Simulation summary

| compound | space group | system | theory | result |
|---|---|---|---|---|
| LiGa4Al12As16 | I-43m, no. 217 | - | r2SCAN | magnetic moment per atom 0.00 μ_B/atom |
| SrLaPt2 | Amm2 | - | r2SCAN | magnetic moment per atom 0.00 μ_B/atom |
| Ni3MnO6 (0001) surface | R3, no. 146 | - | r2SCAN | specific surface energy 1.04 J/m^2 |
| K2Ag2PdTe3 | P-4m2, no. 115 | - | r2SCAN | crystal density 5.68 g/cm³; decomposition energy (negative if stable) 130 meV/atom; cohesive energy (E_coh) 2.84 eV per atom; density of states at the Fermi level 0.50 per eV per atom |
| Li2Zr5N6 | R-3m, no. 166 | - | r2SCAN | elastic shear modulus 142 GPa; Young's modulus E 344 GPa |
| Mg2RhCuSb2 (112) surface | P-4m2, no. 115 | - | r2SCAN | specific surface energy 0.99 J/m^2 |
| CsPr5Ru9Ir3Si10Sb2 | Pmm2, no. 25 | - | r2SCAN | decomposition energy (negative if stable) 38 meV/atom; density of states at the Fermi level 0.45 per eV per atom |
| K3SbO4 | P-1, no. 2 | - | r²SCAN+rVV10 | crystal density 3.59 g/cm³; decomposition energy (negative if stable) -58 meV/atom; cohesive energy (E_coh) 3.91 eV per atom |
| Mg11Zn4TiS16 | Fmm2, no. 42 | - | r2SCAN | elastic shear modulus 53 GPa; Young's modulus E 130 GPa |
| Zr2BiN | P63/mmc, no. 194 | - | r2SCAN | magnetic moment per atom 0.00 μ_B/atom |
| TlPo2 | Pnnm, no. 58 | - | r²SCAN+rVV10 | mean atomic volume 38.4 Å^3/atom |
| Zr7VFeNi7As8 | Pm, no. 6 | - | r2SCAN | incompressibility 163 GPa |
| HfTe4 | P21/m, no. 11 | - | r²SCAN+rVV10 | magnetic moment per atom 0.00 μ_B/atom |
| RaBa(O2)2 | C2/m, no. 12 | - | r²SCAN+rVV10 | heat of formation -2.10 eV per atom |
| BiIn3O6 | Ia-3, no. 206 | - | r2SCAN | heat of formation -1.65 eV per atom |
| Ca2DyTaO6 | R3, no. 146 | - | r2SCAN | mean atomic volume 13.7 Å^3/atom |
| Ag2In2SF6 | Fd-3m, no. 227 | - | the study of doping limits (r²SCAN, against HSE06's band edges) | p-type doping limit above the VBM -0.70 eV; n-type Fermi-level limit below E_C -0.36 eV |
| Lu3As5O12 (1-10) surface | P1, no. 1 | - | r2SCAN | specific surface energy 0.67 J/m^2 |
| GdAg8In7Te12Se4 | P1 | - | r²SCAN+rVV10 | heat of formation -0.42 eV per atom |
| ordered Cu3Te1.5S0.5 | R3c, no. 161 | - | r²SCAN+rVV10 | elastic shear modulus 30 GPa; Young's modulus E 80 GPa |
| PdGe2Te2I2Br2 | P-3m1, no. 164 | - | rev-vdW-DF2 | mean atomic volume 30.4 Å^3/atom |
| CdF2·2H2O | I-4m2 | - | r²SCAN+rVV10 | incompressibility 61 GPa |
| osmium monoboride (OsB) | P-6m2, no. 187 | (11-20) facet | r2SCAN | work function 4.84 eV |
| Tm2GeO5 | Pnma | - | r2SCAN | crystal density 8.17 g/cm³; decomposition energy (negative if stable) 11 meV/atom |